DFT results

D022 Al3Ti(112) with one adsorbed O atom per cell, 110 Å² surface cell
functional: LAK + Boltzmann transport
remark: the same calculation in r2SCAN missed its lab check on pure metals
1 − p, with p the Fuchs specularity parameter (0 for specular reflection): 0.800
excess resistivity × film thickness per surface, thick-film limit, mean over current directions: 20.21 μΩ cm nm
thickness-normalized surface resistivity contribution, Δρ·t per surface, thick film, [11-1] current direction: 23.13 μΩ cm nm
thickness-normalized surface resistivity contribution, Δρ·t per surface, thick film, [1-10] current direction: 17.27 μΩ cm nm
diffuse scattering cross-section per defect, σ_diff: 12.1 Å²
Δ(ρt)/n_d with n_d in nm⁻² (clean surface as reference): 3.06 μΩ cm nm

bare, flat fcc Ir(100) surface, simulation cell covering 118 Å² of surface
functional: PBEsol + SOC + Boltzmann transport
remark: the same calculation in r2SCAN missed its lab check
1 − p, with p the Fuchs specularity parameter (0 for specular reflection): 0.269
resistivity increase due to surface scattering times film thickness, per surface, for thick films: 2.07 μΩ cm nm
non-specularity 1 − p of electron scattering, unrelaxed geometry (0 if specular): 0.275
surface-scattering contribution to the resistivity–thickness product per surface, thick-film limit, for fully diffuse scattering (p = 0): 7.69 μΩ cm nm

flat, clean (010) facet of MnP-structured RhSi, simulation cell covering 142 Å² of surface
functional: LAK + Boltzmann transport
remark: the same calculation in r2SCAN missed its lab check on pure metals
1 − p, with p the Fuchs specularity parameter (0 for specular reflection): 0.698
excess resistivity × film thickness per surface, thick-film limit, mean over current directions: 141.46 μΩ cm nm
thickness-normalized surface resistivity contribution, Δρ·t per surface, thick film, [100] current direction: 232.38 μΩ cm nm
thickness-normalized surface resistivity contribution, Δρ·t per surface, thick film, [001] current direction: 50.42 μΩ cm nm
non-specularity 1 − p of electron scattering, unrelaxed geometry (0 if specular): 0.765
surface-scattering contribution to the resistivity–thickness product per surface, thick-film limit, for fully diffuse scattering (p = 0): 202.76 μΩ cm nm

N adatom on hcp Ru(0001), one per simulation cell, simulation cell covering 101 Å² of surface
functional: LAK + Boltzmann transport
remark: the same calculation in r2SCAN missed its lab check
1 − p, with p the Fuchs specularity parameter (0 for specular reflection): 0.441
resistivity increase due to surface scattering times film thickness, per surface, for thick films: 3.16 μΩ cm nm
diffuse scattering cross-section per defect, σ_diff: 41.1 Å²
Δ(ρt)/n_d with n_d in nm⁻² (clean surface as reference): 2.94 μΩ cm nm

Al2O3/NiSi(010) interface with a thin melt-quenched Al2O3 layer on MnP-type NiSi, 48×10¹⁸ atoms/m² layer, arithmetic mean of 2 samples, lateral supercell area 114 Å²
functional: PBEsol + Boltzmann transport
remark: the same calculation in r2SCAN missed its lab check on pure metals; a learned potential made the layer
1 − p, with p the Fuchs specularity parameter (0 for specular reflection): 0.906
excess resistivity × film thickness per surface, thick-film limit, mean over current directions: 19.70 μΩ cm nm
thickness-normalized surface resistivity contribution, Δρ·t per surface, thick film, [100] current direction: 15.43 μΩ cm nm
thickness-normalized surface resistivity contribution, Δρ·t per surface, thick film, [001] current direction: 23.97 μΩ cm nm

(110)-oriented CoSi2 (calcium fluoride structure) with adsorbed oxygen at one atom per surface cell, simulation cell covering 120 Å² of surface
functional: LAK + Boltzmann transport
remark: the same calculation in r2SCAN missed its lab check on pure metals; the bare face reconstructs in this cell
1 − p, with p the Fuchs specularity parameter (0 for specular reflection): 0.454
excess resistivity × film thickness per surface, thick-film limit, mean over current directions: 7.98 μΩ cm nm
thickness-normalized surface resistivity contribution, Δρ·t per surface, thick film, [1-10] current direction: 5.74 μΩ cm nm
thickness-normalized surface resistivity contribution, Δρ·t per surface, thick film, [001] current direction: 10.29 μΩ cm nm
diffuse scattering cross-section per defect, σ_diff: 19.0 Å²
Δ(ρt)/n_d with n_d in nm⁻² (clean surface as reference): 3.33 μΩ cm nm

Al-terminated C2/m CuAl(001) under a thin melt-quenched TiN layer, layer of 44 atoms per nm², mean of 2 samples, cut with its top layer 0.22 Å above the next (Al) layer, termination variant 1, 146 Å² surface cell, cell with β = 125°
functional: PBEsol + Boltzmann transport
remark: the same calculation in r2SCAN missed its lab check on pure metals; a learned potential made the layer; the bare face reconstructs in this cell; so thin a layer can crystallize, which makes the result depend on the cell
1 − p, with p the Fuchs specularity parameter (0 for specular reflection): 0.813
excess resistivity × film thickness per surface, thick-film limit, mean over current directions: 18.85 μΩ cm nm
thickness-normalized surface resistivity contribution, Δρ·t per surface, thick film, [010] current direction: 14.59 μΩ cm nm
thickness-normalized surface resistivity contribution, Δρ·t per surface, thick film, [100] current direction: 23.09 μΩ cm nm

bare, flat fcc Rh(221) surface, 1×1 lateral periodicity
functional: LAK + Boltzmann transport
remark: the same calculation in r2SCAN missed its lab check
1 − p, with p the Fuchs specularity parameter (0 for specular reflection): 0.851
excess resistivity × film thickness per surface, thick-film limit, mean over current directions: 4.66 μΩ cm nm
thickness-normalized surface resistivity contribution, Δρ·t per surface, thick film, [1-10] current direction: 3.75 μΩ cm nm
thickness-normalized surface resistivity contribution, Δρ·t per surface, thick film, [11-4] current direction: 5.58 μΩ cm nm
non-specularity 1 − p of electron scattering, unrelaxed geometry (0 if specular): 0.811
surface-scattering contribution to the resistivity–thickness product per surface, thick-film limit, for fully diffuse scattering (p = 0): 5.48 μΩ cm nm

CsCl-type IrAl(110) with an ordered adlayer of one H atom per primitive surface cell, 1×1 lateral periodicity
functional: PBEsol + SOC + Boltzmann transport
remark: the same calculation in r2SCAN missed its lab check on pure metals; the layer's order was imposed; the layer has no moiré or disorder to scatter from
1 − p, with p the Fuchs specularity parameter (0 for specular reflection): 0.187
excess resistivity × film thickness per surface, thick-film limit, mean over current directions: 8.12 μΩ cm nm
thickness-normalized surface resistivity contribution, Δρ·t per surface, thick film, [001] current direction: 0.76 μΩ cm nm
thickness-normalized surface resistivity contribution, Δρ·t per surface, thick film, [1-10] current direction: 15.77 μΩ cm nm

Al-terminated CsCl-type NiAl(100) roughened by 0.25 monolayer of its own atoms on random lattice sites, ensemble average over 2 supercells, each 131 Å² in surface area
functional: LAK + Boltzmann transport
remark: the same calculation in r2SCAN missed its lab check on pure metals
1 − p, with p the Fuchs specularity parameter (0 for specular reflection): 0.761
resistivity increase due to surface scattering times film thickness, per surface, for thick films: 8.58 μΩ cm nm

bcc W(110) with an ordered adlayer of one H atom per primitive surface cell, 1×1 lateral periodicity
functional: LAK + Boltzmann transport
remark: the same calculation in r2SCAN missed its lab check; the layer's order was imposed; the layer has no moiré or disorder to scatter from
1 − p, with p the Fuchs specularity parameter (0 for specular reflection): 0.034
excess resistivity × film thickness per surface, thick-film limit, mean over current directions: 0.56 μΩ cm nm
thickness-normalized surface resistivity contribution, Δρ·t per surface, thick film, [001] current direction: 0.41 μΩ cm nm
thickness-normalized surface resistivity contribution, Δρ·t per surface, thick film, [1-10] current direction: 0.71 μΩ cm nm

C54 TiSi2(001) with one adsorbed F atom per cell, 157 Å² surface cell, with a the shortest axis and c the longest
functional: PBEsol + Boltzmann transport
remark: the same calculation in r2SCAN missed its lab check on pure metals; the bare face reconstructs in this cell
1 − p, with p the Fuchs specularity parameter (0 for specular reflection): 0.443
excess resistivity × film thickness per surface, thick-film limit, mean over current directions: 7.30 μΩ cm nm
thickness-normalized surface resistivity contribution, Δρ·t per surface, thick film, [100] current direction: 7.31 μΩ cm nm
thickness-normalized surface resistivity contribution, Δρ·t per surface, thick film, [010] current direction: 7.29 μΩ cm nm
diffuse scattering cross-section per defect, σ_diff: 30.9 Å²
Δ(ρt)/n_d with n_d in nm⁻² (clean surface as reference): 5.10 μΩ cm nm

bcc Mo(211) with an ordered adlayer of one H atom per primitive surface cell, 1×1 lateral periodicity
functional: r²SCAN + Boltzmann transport
remark: this method missed its lab check; the layer's order was imposed; the layer has no moiré or disorder to scatter from
1 − p, with p the Fuchs specularity parameter (0 for specular reflection): 0.406
excess resistivity × film thickness per surface, thick-film limit, mean over current directions: 4.66 μΩ cm nm
thickness-normalized surface resistivity contribution, Δρ·t per surface, thick film, [1-1-1] current direction: 4.06 μΩ cm nm
thickness-normalized surface resistivity contribution, Δρ·t per surface, thick film, [01-1] current direction: 5.26 μΩ cm nm

P21/m AuAl(010) roughened by a half-monolayer strip of its own atoms between two straight steps, steps about 12.7 Å apart, 160 Å² surface cell, cell with β = 92°
functional: r²SCAN + Boltzmann transport
remark: this method missed its lab check on pure metals
1 − p, with p the Fuchs specularity parameter (0 for specular reflection): 0.637
excess resistivity × film thickness per surface, thick-film limit, mean over current directions: 13.05 μΩ cm nm
(ρ − ρ_bulk)·t per surface of a thick film (current along [100], ∥ steps): 15.47 μΩ cm nm
added resistivity times thickness per surface of a thick film (current perpendicular to [100], across the steps): 10.54 μΩ cm nm

bcc Mo(211) under a thin melt-quenched Ru layer, 33×10¹⁸ atoms/m² layer, arithmetic mean of 2 samples, lateral supercell area 146 Å²
functional: PBEsol + Boltzmann transport
remark: the same calculation in r2SCAN missed its lab check; a learned potential made the layer; so thin a layer can crystallize, which makes the result depend on the cell; the samples are probably one ordered structure
1 − p, with p the Fuchs specularity parameter (0 for specular reflection): 0.656
excess resistivity × film thickness per surface, thick-film limit, mean over current directions: 7.31 μΩ cm nm
thickness-normalized surface resistivity contribution, Δρ·t per surface, thick film, [1-1-1] current direction: 6.45 μΩ cm nm
thickness-normalized surface resistivity contribution, Δρ·t per surface, thick film, [01-1] current direction: 8.16 μΩ cm nm

fcc Al(111)-(1×1)-H surface (one adatom per cell), 1×1 lateral periodicity
functional: PBEsol + Boltzmann transport
remark: the same calculation in r2SCAN missed its lab check; the layer's order was imposed; the layer has no moiré or disorder to scatter from
1 − p, with p the Fuchs specularity parameter (0 for specular reflection): 1.055
resistivity increase due to surface scattering times film thickness, per surface, for thick films: 9.42 μΩ cm nm